Computed values

ordered Al2Zr0.5Ti0.5O5 (space group Amm2), neutral missing aluminum atom (v_Al) (site 2 of 2), 48-atom cell by HSE06 -> mean outward NN displacement Δr around the defect 0.189 Å, largest displacement magnitude among host-lattice atoms 0.294 Å